Within optB88-vdW, a Sb-for-Sn substitution in SnPtSe4 (P-3m1, No. 164) (1 out of 4) is found to have a near-Fermi-level density of states (DOS, window half-width ≈ 0.4 eV) of 0.258 states/eV per atom.
Within r2SCAN, an In-for-Ag substitution in ordered Sr0.75Ca0.25Ag (P4/mmm, No. 123) (1 out of 16) is found to have a near-Fermi-level density of states (DOS, window half-width ≈ 0.4 eV) of 0.660 states/eV per atom.
Within LDA, a Co-for-In substitution (3-fold site) in In3Se4 (R-3m, No. 166) (1 out of 12) is found to have a near-Fermi-level density of states (DOS, window half-width ≈ 0.4 eV) of 0.300 states/eV per atom, a spin polarisation near the Fermi level of -33.76 %, a total magnetization of the cell of 2.562 Bohr magnetons and a highest spin moment of any atom of 2.062 Bohr magnetons.
A neutral missing Zn atom (7-fold site) in Ca2Au3Zn6 (P31m, No. 157) (33 atoms/cell) was studied in r2SCAN, where its near-Fermi-level density of states (DOS, window half-width ≈ 0.4 eV) equals 0.397 states/eV per atom.
Within PBEsol, Pd8AgZn2 (Immm, No. 71) is found to have a near-Fermi-level density of states (DOS, window half-width ≈ 0.4 eV) of 0.910 states/eV per atom, a G_Hill of 44.38 GPa, a Young's modulus (Voigt–Reuss–Hill average) of 122.3 GPa, a Poisson's ratio (Voigt–Reuss–Hill average) of 0.378, a vL (polycrystal) of 4.525 km/s and a transverse elastic wave velocity in the polycrystal of 2.003 km/s.
A neutral missing Au atom (site 1 of 3) in Sr2Au4AgSn3 (P-4m2, No. 115) (30 atoms/cell) was studied in HSE06, where its near-Fermi-level density of states (DOS, window half-width ≈ 0.4 eV) equals 0.341 states/eV per atom.
MgSc4PtCu2 (R-3m, No. 166) was studied in HSEsol, where its near-Fermi-level density of states (DOS, window half-width ≈ 0.4 eV) equals 0.575 states/eV per atom.
A S-for-Te substitution in TaPt2Se5Te (Cm, No. 8) (1 out of 6) was studied in rVV10, where its near-Fermi-level density of states (DOS, window half-width ≈ 0.4 eV) equals 0.309 states/eV per atom.
A Co-for-Ru substitution in SrRu2GeP (I4mm, No. 107) (1 out of 10) was studied in HISS+SOC, where its near-Fermi-level density of states (DOS, window half-width ≈ 0.4 eV) equals 0.297 states/eV per atom.
Within vdW-DF, a Se-for-P substitution in trimolybdenum phosphide (I-42m, No. 121) (with 12.5% selenium) is found to have a near-Fermi-level density of states (DOS, window half-width ≈ 0.4 eV) of 0.733 states/eV per atom.
Within MS2, a F-for-O substitution in pyrite-type iridium oxide (with 12.5% fluorine) is found to have a near-Fermi-level density of states (DOS, window half-width ≈ 0.4 eV) of 0.572 states/eV per atom.
A neutral missing Mg atom (site 1 of 2) in Mg5CuNi2O8 (P4/mmm, No. 123) (32 atoms/cell) was studied in TASK (remark: doubtful), where its near-Fermi-level density of states (DOS, window half-width ≈ 0.4 eV) equals 0.156 states/eV per atom, its spin polarisation near the Fermi level equals 55.81 %, its total magnetization of the cell equals 4.717 Bohr magnetons and its highest spin moment of any atom equals 1.572 Bohr magnetons.
Hf4AuSiC2 (Amm2, No. 38) was studied in LDA (VWN), where its near-Fermi-level density of states (DOS, window half-width ≈ 0.4 eV) equals 0.460 states/eV per atom.
IrIn6 (P4/mmm) was studied in r2SCAN, where its near-Fermi-level density of states (DOS, window half-width ≈ 0.4 eV) equals 0.439 states/eV per atom.
Within N12, Mn2RhGa (F-43m) (remark: not the ground state) is found to have a near-Fermi-level density of states (DOS, window half-width ≈ 0.4 eV) of 1.343 states/eV per atom, a spin polarisation near the Fermi level of -10.07 % and a highest spin moment of any atom of 2.818 Bohr magnetons.
L12 VRh3 was studied in r²SCAN+rVV10, where its near-Fermi-level density of states (DOS, window half-width ≈ 0.4 eV) equals 0.660 states/eV per atom.
Within HSE06, V3Fe (Pm-3n, No. 223) is found to have a near-Fermi-level density of states (DOS, window half-width ≈ 0.4 eV) of 0.539 states/eV per atom.
Within r²SCAN+SOC, a Sc-for-Y substitution in Y3Ni2AuIn3 (P31m, No. 157) (1 out of 9) is found to have a near-Fermi-level density of states (DOS, window half-width ≈ 0.4 eV) of 0.590 states/eV per atom.
Within MS-PBEl, a neutral S-on-Te antisite (site 2 of 3) in Nb2W2S5Te3 (P3m1) (36-atom cell) is found to have a near-Fermi-level density of states (DOS, window half-width ≈ 0.4 eV) of 0.439 states/eV per atom.
TaMo2SeS5 (Cm) was studied in rev-vdW-DF2, where its near-Fermi-level density of states (DOS, window half-width ≈ 0.4 eV) equals 0.342 states/eV per atom and its enthalpy of mixing ΔH_mix from the Cm end members TaMo2Se6 and TaMo2S6 equals -2.392 meV atom⁻¹.
Within OFR2, a N-for-C substitution in Nb2CSe2 (P-3m1, No. 164) (with 25% nitrogen) is found to have a near-Fermi-level density of states (DOS, window half-width ≈ 0.4 eV) of 0.257 states/eV per atom.
NbMoS2Se2 (Pm, No. 6) was studied in v2-sregTM, where its near-Fermi-level density of states (DOS, window half-width ≈ 0.4 eV) equals 0.368 states/eV per atom.
Within PBEsol, a neutral missing P atom (site 2 of 3) in In6Al2N5P3 (Cm, No. 8) (32 atoms/cell) is found to have a near-Fermi-level density of states (DOS, window half-width ≈ 0.4 eV) of 0.116 states/eV per atom.
Sb substituting for Ir in B2 IrAl (Pm-3m) (1 in 16) was studied in LDA, where its near-Fermi-level density of states (DOS, window half-width ≈ 0.4 eV) equals 0.357 states/eV per atom.